Calculated properties

Formula	System	Theory	Remark	Activation energy from the adsorbed state [eV]	Saddle-point energy relative to the reactant asymptote [eV]	ΔE‡_rev (adsorbed products → TS) [eV]	Effective barrier with desorption included (largest climb from any state to a later one along the reaction path) [eV]
α-cristobalite SiO₂(101) slab with 4.9 single Si–OH groups per square nanometer of surface	reaction O-H* + SiH3Cl → O-SiH3* + HCl (first ligand exchange), 1.63 nm² cell	RPBE//r2SCAN+rVV10	r2SCAN+rVV10 missed its lab check on barriers	0.99	1.06	0.85	1.06